crystal; symmetry; system; functional; remark; result
Ga2Cu2Te3S; C2; -; r2SCAN+rVV10; -; "Te a-axis RMS displacement at 298 K 0.098 angstrom; root-mean-square displacement of tellurium atoms along b at 298 K 0.096 angstrom; square root of the c-axis mean-square displacement (MSD) of Te at 298 K 0.095 angstrom; S a-axis RMS displacement at 298 K 0.094 angstrom; root-mean-square displacement of sulfur atoms along b at 298 K 0.098 angstrom; square root of the c-axis mean-square displacement (MSD) of S at 298 K 0.097 angstrom"
AuPd2W; P4/mmm; -; r2SCAN; -; tungsten electric field gradient (Vzz) 4.13 ×10²¹ V/m²
Sr3SbN; P6_3/mmc; -; HSE06+SOC; -; intrinsic Seebeck coefficient at 900 K with DOS scattering 624 uV/K
Si0.3Ti0.7O2/4H-SiC interface; -; -; r2SCAN; a learned potential made the glass; "volumetric mass density of the gate dielectric 2.544 g cm⁻³; relative permittivity of the insulating film at optical frequencies 3.260"
CaBa3Si2; Ibam; interstitial H; DD-RSH-CAM; further charges may be stable; "(-1/+1) level relative to the valence band maximum 0.17 eV; (-1/+1) level's depth below the conduction band minimum 0.06 eV"
beryllium hypophosphite; P4_12_12; conduction electrons; HSE06+SOC; -; thermopower at 300 K for a doping level of 1e+21 cm⁻³ -105 uV/K
AlAs0.625P0.375/In0.4375Al0.5625P on GaAs(001); -; -; HSE06+SOC; -; barrier height for electrons going from AlAs0.625P0.375 to In0.4375Al0.5625P 0.185 eV
AlIr2La2; C2/c; -; r2SCAN; -; "iridium electric field gradient (Vzz) 36.3 ×10²¹ V/m²; EFG asymmetry (Ir) 0.85"
K2Ca(CO3)2; R-3m; at 300 K; r2SCAN; -; ω at 90% κph accumulation 204 cm⁻¹
Fe5Cr2; I4/mmm; -; r2SCAN+SOC; -; "μ_orb of Cr (spins ∥ c) -0.010 μB; chromium orbital moment m_orb for S ∥ a -0.012 μB"
Cu2Cr2O7; C2/c; -; r2SCAN+U; -; E_above_hull 62 meV atom⁻¹
Bi3LaS6; P2_1/m; -; HSE06+SOC; -; "electrical conductivity per relaxation time σ/τ of the undoped material in its most conductive direction at 600 K 2.3e-05 ×10¹⁸ per Ω m s; undoped σ/τ along the second-best conducting axis at 600 K 2.2e-05 ×10¹⁸ per Ω m s; undoped σ/τ along the least conducting axis at 600 K 1.6e-05 ×10¹⁸ per Ω m s"
Hf2OsH2; I4/mmm; -; r2SCAN; -; "absolute value of eQV_zz/h at the osmium nucleus 215 MHz; highest nuclear quadrupole resonance frequency of osmium 108 MHz"
GaIn2Ir2NiTi3; Amm2; 193Ir Mössbauer parameters; r2SCAN; -; "iridium quadrupole splitting Δ 3.50 mm/s; iridium electric field gradient (Vzz) 22.2 ×10²¹ V/m²; EFG asymmetry (Ir) 0.38"
CrSe2; P63/mmc; -; r2SCAN+SOC; -; "μ_orb of Cr (spins ∥ c) 0.001 μB; μ_orb of Se (spins ∥ c) 0.005 μB; chromium orbital moment m_orb for S ∥ a 0.013 μB; selenium orbital moment m_orb for S ∥ a 0.005 μB"
Fm-3m ThN(100) on P-43m Cu3NbSe4(100); -; -; r2SCAN+rVV10; -; dipole potential step across the interface -1.84 eV
MnMg3N3; Cmcm; -; r2SCAN+SOC; -; "magnetocrystalline anisotropy K 0.020 MJ/m³; magnetic anisotropy energy (MAE) 0.010 meV per magnetic atom"
IrFe2Cr; I4/mmm; -; r2SCAN; -; "iridium electric field gradient (Vzz) -15.4 ×10²¹ V/m²; EFG asymmetry (Ir) 0.00; absolute value of eQV_zz/h at the iridium nucleus 303 MHz; highest nuclear quadrupole resonance frequency of iridium 151 MHz"
GaMn3V4; Pmmm; -; r2SCAN; may be wrong, to judge by measurements; "spin-wave stiffness coefficient 12700 meV Å²; exchange stiffness 49 pJ/m"
Sn2BaS5; Pccn; -; r2SCAN+SOC; -; "conductivity-to-relaxation-time ratio (undoped, a direction, 900 K) 3.2e-05 ×10¹⁸ per Ω m s; intrinsic σ/τ along b at 900 K 3.8e-05 ×10¹⁸ per Ω m s; σcc/τ at zero doping and T = 900 K 1.3e-05 ×10¹⁸ per Ω m s"
CaCrSi4O10; P4/ncc; at 300 K; r2SCAN+U; -; "percentage of the inverse lifetime of heat-carrying phonons due to four-phonon collisions 16; percentage contribution of tunneling to thermal conductivity 34"
Mn0.762Mg1.238Si; Fm-3m; statistically disordered mixed crystal; r2SCAN; -; net spin magnetic moment per atom 0.00 μB/atom
Hf3O3N2; Cm; antisite O on the N sublattice, 2a site (0.16, 0, 0.51), most favorable growth conditions for the defect; r2SCAN with HSE06 band edges; further charges may be stable; midgap formation energy -0.35 eV
ZnCo2Zr2; Immm; -; r2SCAN+SOC; -; "μ_orb of Zr (spins ∥ c) -0.003 μB; μ_orb of Co (spins ∥ c) 0.051 μB"